DFT results

## PtAl3 in Pnma
HSE results
calculated band gap: 0.0 eV

## ScPt2In in P4/mmm, (110) slab, 21.9 Å slab
r2SCAN+SOC results
calculated band gap: 0.0 eV

## Bi7Sb in R3m
r²SCAN results
calculated band gap: 0.0 eV

## MoMn2Al in Fm-3m, (110) surface, 4.1 Å film
GGA-PBEsol results
remark: doubtful
calculated band gap: 0.0 eV